DFT results

* TaPtNi2 (space group P4/mmm): OFR2 E_f -0.4 eV/atom
* HfZr₃Pb₂As₂ (space group #156): DFT (r2SCAN) E_f -0.8 eV/atom